DFT results

1. cubic NiAl (nickel monoaluminide) (No. 221), bound Cl–vacancy pair, with the vacancy on the Al site,, 8 Ni and 5 Al around Cl, counting Al vacancy formation relative to pure Al, Cl supplied by HCl with loss of H$_2$: DFT-r2SCAN (remark: not checked against measurements) solution energy (without zero-point energy) 5.08 eV, solution energy (with zero-point energy) 5.06 eV
2. BPSG oxide with atomic ratios B/Si = 3/14 and P/Si = 2/14 (simulation cell Si$_{28}$B$_6$P$_4$O$_{75}$), one HF molecule, lowest-energy site in one cell, centered 2.52 Å from the nearest atom of the pristine glass, shortest contact H–O 1.61 Å: PBE0-D3(BJ) on r2SCAN+rVV10 geometries (remark: not checked against measurements; the glass is a bond-switching model; for the intact gas, which may also react with the glass) solution energy (from the free gas, negative if bound) -0.64 eV
3. orthorhombic Mo$_2$C (dimolybdenum carbide) (No. 60), Al on the Mo site: RPBE on r2SCAN geometries (remark: not checked against measurements) solution energy (against bulk Al and bulk Mo) 0.47 eV
4. amorphous SiO2 of ordinary density, built by bond switching, one Ne atom, at one cell's lowest site, centred 3.04 Å from the nearest atom of the undisturbed glass, closest contact Ne to O 3.05 Å: r2SCAN+rVV10 (remark: not checked against measurements; the glass is a bond-switching model) solution energy (from the free gas, negative if bound) -0.16 eV, zero-point correction to the solution energy 0.01 eV